Simulation summary

Calculations on B1-phase AlN with Lu occupying 41.7% of cation sites (fully relaxed Al28Lu20N48 supercell, one special quasi-random structure) with HSE06 on r²SCAN+rVV10 geometries (remark: not checked against measurements) yield a highest filled level relative to the wurtzite phase's (aligned at the anions) of 1.01 eV and a lowest empty level relative to the wurtzite phase's (aligned at the anions) of -0.64 eV.